First-principles data

4H-silicon carbide [P6_3mc], vacancy–O defect pair (V_{Si}–O_{C}), 4H polytype, charge -1, spin 1/2, on the hexagonal site of C and the quasi-cubic site of Si, about C1 symmetry, nucleus: C with 3 Si at 1.78 to 1.79 Å, 3.37 Å from the atom with the most spin by PBEsol on HSE06 geometries -> isotropic ¹³C hyperfine coupling a 27.9 MHz, axial ¹³C hyperfine coupling b (A∥ = a + 2b) 12.5 MHz, net spin on the atom (in its Voronoi cell) 0.145 electrons
carbon [Fd-3m], C self-interstitial (C_{i}), charge -1, spin 1/2, about C2v symmetry, nucleus: C with 3 C at 1.30 to 1.40 Å, part of the defect, 1.3 Å from the atom with the most spin by r2SCAN on HSE06 geometries (remark: in a test radical the isotropic part was over 25% off the all-electron value) -> isotropic ¹³C hyperfine coupling a -29.6 MHz, axial ¹³C hyperfine coupling b (A∥ = a + 2b) -2.46 MHz